Formula & Space group & Case & Method & Result \\
\hline
KNa₂Au₃SbP & R3m & +0.8% biaxial strain in the (0001) plane & DFT (r2SCAN) & lattice parameter a 5.931 Å; lattice parameter c 19.88 Å; volumetric mass density 6.817 g/cm³; mean nearest-neighbour (NN) spacing 2.751 Å; distance from antimony to the closest atom in its first coordination shell 2.706 Å; longest Sb–neighbour distance in the first coordination sphere 2.706 Å \\
Na₂LaYSe₄ & P2/m & - & DFT (PBEsol) & V/N 26.3 Å³ per atom \\
Mg₄SSe₂Te & P4̄m2 & +1.6% uniaxial strain along [110] & r2SCAN0 & calculated minimum vertical band gap 3.984 eV \\
Zr₂Ti₂PbGa & I4mm & - & MACE-MPA-0 (machine-learned potential) & elastic stiffness constant C44 47.09 GPa; VRH Poisson's ratio 0.312; longitudinal wave velocity of the polycrystalline aggregate 4.621 km/s; polycrystalline shear wave velocity 2.414 km/s; ΘD (elastic) 293.6 K \\